Q: What does r2SCAN give for HeTi₈C₄ [R3̄m, #166]?
A: The mass density is 4.40 g cm⁻³, the crystal binding energy relative to isolated atoms is 5.70 eV per atom and the density of states at the Fermi energy is 0.704 per eV per atom.